Computed values

Crystal & System & Method & Remark & Average O 1s binding energy shift of 32 sites with respect to the O average in the defect-free film [eV] & O 1s chemical shift with respect to the average O 1s binding energy in the defect-free film, lowest of 32 sites [eV] & E$_{b}$(O 1s, highest of 32 sites) − E$_{b}$(O 1s, defect-free film mean) [eV] & Chemical shift of the O 1s binding energy with respect to its average in the defect-free film, averaged over the 3 O atoms bound to 1 Ga and 1 Zn [eV] & Chemical shift of the O 1s binding energy with respect to its average in the defect-free film, averaged over the 6 O atoms bound to 2 In and 1 Zn [eV] & O 1s XPS binding-energy shift from the element's average in the defect-free film (mean over the 3 sites 3-fold coordinated by In) [eV] \\
\hline
amorphous InGaZnO4 of low density (5.24 g/cm³) & hydroxyl's O at interstitial H (charge -1; with two electrons trapped on metals) & HSE06 ΔSCF on r²SCAN geometries & a learned potential made the glass; without the cell's charged background, about 0.2 eV higher per unit of positive charge; some sites may ionize in a larger cell; some sites aren't minima in HSE06; most sites include a lasting rearrangement of the glass; most sites are probably less stable than at charge +1 & 0.99 & 0.00 & 1.76 & 1.20 & 1.32 & 1.19 \\